First-principles data

At the r²SCAN level, Cr₂Co₃Ir₃ (space group Pm) shows a n(Cr 3d) per atom summed over filled states of 5.0, a Cr 3d-band center vs. EF (occupied states) of -2.64 eV, a n(Co 3d) per atom summed over filled states of 7.7, a Co 3d-band center vs. EF (occupied states) of -2.86 eV, a n(Ir 5d) per atom summed over filled states of 8.0 and an Ir 5d-band center vs. EF (occupied states) of -3.77 eV.
At the r²SCAN level, Hf₃Pd (space group Cmcm) shows a n(Hf 5d) per atom summed over filled states of 3.0, a Hf 5d-band center vs. EF (occupied states) of -1.74 eV, a n(Pd 4d) per atom summed over filled states of 9.1 and a Pd 4d-band center vs. EF (occupied states) of -4.28 eV.
At the r²SCAN+rVV10 level, C₂H₁₀N₂S₄W (space group P2₁2₁2₁) shows a n(C 2p) per atom summed over filled states of 2.9, a carbon 2p band centre (filled states only, valence band top at zero) of -6.18 eV, a n(S 3p) per atom summed over filled states of 4.6 and a sulfur 3p band centre (filled states only, valence band top at zero) of -1.67 eV.
At the r²SCAN+rVV10 level, HgCd4Po5 (space group R3m) shows a n(Hg 5d) per atom summed over filled states of 10, a Hg 5d-band center vs. EF (occupied states) of -6.90 eV, a n(Cd 4d) per atom summed over filled states of 10, a Cd 4d-band center vs. EF (occupied states) of -8.66 eV, a n(Po 6p) per atom summed over filled states of 4.9 and a Po 6p-band center vs. EF (occupied states) of -2.10 eV.